| Crystal | Space group | System | Method | Remark | Highest zone-center phonon [cm-1] |
|---|---|---|---|---|---|
| rhombohedral Cd3ZnSe4 | R3m | - | Stillinger-Weber (force field) | without LO-TO splitting | 311 |
| orthorhombic Sc2Ni2Ge | Immm | +1% (010) biaxial strain | r2SCAN | without LO-TO splitting | 270 |
| Cu4Sn | I4/m | - | r2SCAN | without LO-TO splitting | 201 |
| BeAg2Br4 | I-42m | - | PET-OMAD-S (machine-learned potential) | without LO-TO splitting | 479 |